Computed values

With r²SCAN, we obtain for Ga7AlN5As3 (P3m1) a minimum optical phonon frequency ω_min at the Γ point (imaginary modes negative) of 59.58 1/cm.
With PBEsol, we obtain for K₂LiNaS₄Zn₂ (#21) a minimum optical phonon frequency ω_min at the Γ point (imaginary modes negative) of 65.28 1/cm, an orientationally averaged electronic relative permittivity εr,∞ of 4.593 and a n_avg (long-wavelength limit, mean over directions) of 2.143.